Calculated properties

r²SCAN gives the Ga₆Mn (011) surface (P2₁/m, No. 11) a specific surface energy of 0.66 J/m².
r²SCAN predicts that the V₈AgK₇Te₈O₄₈ (101̄1) surface (P3̄, No. 147) has a specific surface energy of 0.44 J/m².
r2SCAN+rVV10 predicts that the WSr₆O₆F₆ (0001) surface (R3̄, No. 148) has a specific surface energy of 0.69 J/m².
r²SCAN gives the Ir₃PtPb₄O₁₄ (011) surface (Pmna, No. 53) a specific surface energy of 1.17 J/m².
r²SCAN gives the (10-12) surface of Zr2TlC (P63/mmc) a specific surface energy of 1.86 J/m².
r2SCAN+rVV10 gives the AcTe₂ (112) surface (P2₁/c, No. 14) a specific surface energy of 0.61 J/m².
r²SCAN predicts that the Nb₂Tl₄S₁₁ (101) surface (C2, No. 5) has a specific surface energy of 0.09 J/m².
r2SCAN+rVV10 gives the BeHgTe₂ (106) surface (I4̄2d, No. 122) a specific surface energy of 0.36 J/m².
r2SCAN+rVV10 gives the vanadyl arsenate (110) surface (P2₁/c, No. 14) a specific surface energy of 0.63 J/m².
PBEsol predicts that the MoWZr (211) surface (Imma, No. 74) has a specific surface energy of 3.00 J/m².
r2SCAN+rVV10 gives the (301) surface of Li3SbSe4 (Pna21) a specific surface energy of 0.38 J/m².
r²SCAN gives the TaSr₂N₃ (101) surface (Cmcm, No. 63) a specific surface energy of 0.97 J/m².
r²SCAN gives the Bi₃K₄SbO₁₂ (0001) surface (R3, No. 146) (remark: may be polar) a specific surface energy of 0.88 J/m².
r²SCAN gives the (001) surface of V2O5 (Pmmn) a specific surface energy of 0.13 J/m².
r2SCAN+rVV10 gives the Pt₇NbB (103) surface (P4/mcc, No. 124) a specific surface energy of 1.86 J/m².
r2SCAN+rVV10 predicts that the rhodium diantimonide (010) surface (P2₁/c, No. 14) has a specific surface energy of 1.29 J/m².
r2SCAN+rVV10 gives the Bi₃KCs₆F₂₀ (100) surface (Fmm2, No. 42) a specific surface energy of 0.03 J/m².
r²SCAN predicts that the potassium metatitanate (110) surface (Cc, No. 9) (remark: may be polar) has a specific surface energy of 0.52 J/m².
r2SCAN+rVV10 predicts that the (112) surface of Cs2NH2 (C2) (remark: perhaps lowered by a distortion) has a specific surface energy of 0.13 J/m².
r2SCAN+rVV10 gives the ordered CsNdSe₁.₅S₀.₅ (022̄1) surface (R3̄m, No. 166) a specific surface energy of 0.58 J/m².
r2SCAN+rVV10 gives the Cu₃Ac (101̄4) surface (R3̄m, No. 166) a specific surface energy of 1.16 J/m².
r²SCAN predicts that the ZnPt₂Li (110) surface (Fm3̄m, No. 225) has a specific surface energy of 1.52 J/m².
r²SCAN gives the (100) surface of InAlF4 (C2/c) a specific surface energy of 0.12 J/m².
r²SCAN gives the (001) surface of Ba4Hf2TaO10 (I4/mmm) a specific surface energy of 0.50 J/m².